First-principles data

[PBE0] CsCl-type CsBr in Pm-3m, on the r2SCAN+rVV10 structure: computed Eg (direct) = 6.48 eV; vs experiment: band gap = 7.3 eV (CsCl type, mostly low-temperature values)
[B3LYP] LaCu2 in No. 191: E_form = -0.33 eV per atom